{"formula": "interstitial Cl in the Mo(111) subsurface", "case": "1.9 Cl atoms/nm², most stable site 2.15 to 4.3 Å deep", "xc": "BEEF-vdW on rescaled rev-vdW-DF2 geometries", "remark": "the same calculation in rev-vdW-DF2 missed its lab check on pure metals", "absorption energy (Cl taken from gaseous HCl minus ½ H2, negative if exothermic) [eV]": 6.33, "energy relative to Cl on the surface [eV]": 8.34}